Calculated properties

Ba3Nb2O8(0001)/GaS(0001) stack / r2SCAN+rVV10 with HSE06 band edges / E_v(film) - E_v(substrate): 0.106 eV / E_c(film) - E_c(substrate): 4.02 eV
LiZnP(110)/TbNiSb(110) stack / r2SCAN+rVV10 with HSE06 band edges (remark: 4f levels left out) / E_v(film) - E_v(substrate): -0.530 eV / E_c(film) - E_c(substrate): 0.874 eV
NaScO2(10-14)/Ba2SnO4(001) stack / r2SCAN+rVV10 with HSE06 band edges / E_v(film) - E_v(substrate): -0.286 eV / E_c(film) - E_c(substrate): 1.08 eV
I4/mmm Sr2ZnN2(001) on F-43m ScNiSb(100) / r2SCAN+rVV10 with HSE06 band edges / E_v(film) - E_v(substrate): -0.457 eV / E_c(film) - E_c(substrate): 0.804 eV
trigonal SiO2(10-10)/CaTiO3(100) stack / r2SCAN+rVV10 with HSE06 band edges / E_v(film) - E_v(substrate): -1.11 eV / E_c(film) - E_c(substrate): 2.83 eV
hexagonal Si3N4(10-10)/Xe(111) stack / r2SCAN+rVV10 with HSE06 band edges / E_v(film) - E_v(substrate): -0.116 eV / E_c(film) - E_c(substrate): -1.30 eV
cubic CdSe(100)/Cu2CdSiTe4(001) stack / r2SCAN+rVV10 with HSE06 band edges / E_v(film) - E_v(substrate): -0.423 eV / E_c(film) - E_c(substrate): -0.172 eV
Cu3VSe4(110)/BaMgF4(010) stack / r2SCAN+rVV10 with HSE06 band edges / E_v(film) - E_v(substrate): 5.46 eV / E_c(film) - E_c(substrate): -2.31 eV
I-42d ZnGeAs2(101) on Cmc21 SrBi2Ta2O9(110), fit 3 / r2SCAN+rVV10 with HSE06 band edges / E_v(film) - E_v(substrate): 3.28 eV / E_c(film) - E_c(substrate): 0.565 eV
SnSb2Te4(0001)/MgTiO3(0001) stack / r2SCAN+rVV10 with HSE06 band edges / E_v(film) - E_v(substrate): 1.78 eV / E_c(film) - E_c(substrate): -3.27 eV
SiS2(110)/GaAs(110) stack, lattice match 2 / r2SCAN+rVV10 with HSE06 band edges / E_v(film) - E_v(substrate): -2.06 eV / E_c(film) - E_c(substrate): 0.511 eV
P4/nmm PbBrF(001) on I-42m Cu2CdSiTe4(001) / r2SCAN+rVV10 with HSE06 band edges / E_v(film) - E_v(substrate): -2.44 eV / E_c(film) - E_c(substrate): -0.320 eV